Simulation summary

Formula  Case  Theory  Remark  Result
gas-phase dissociation Pt(acac)⁺ → Pt⁺ + acac  acac: acetylacetonato  ωB97M-V//ωB97X-D3(BJ)  not checked against measurements; far from the other functionals; includes a large, rough spin-orbit shift  dissociation energy at 0 K 4.40 eV
an isolated pair of neutral In and Sb atoms  lowest electronic state found  scalar-relativistic r2SCAN  -  E(HOMO) at a distance of 2.4 Å -4.86 eV; E(HOMO) at a distance of 2.6 Å -4.61 eV
electron-impact ion-pair formation from gas-phase Nb(OH) giving Nb⁺ + OH⁻  -  PBE0-D3(BJ)//ωB97X-D3(BJ)  not checked against measurements; an atom's spin-orbit lowering may be too small  0 K thermochemical threshold energy 9.88 eV
gas-phase reaction HfCl4 + SiH3OH → Hf(OSiH3)Cl3 + HCl  second reactant: a molecular model of a lone silanol, in its smallest model; surface modeled: silica  PBE0-D3(BJ)//ωB97X-D3(BJ)  not checked against measurements  ΔrH(298 K) -10.6 kJ mol⁻¹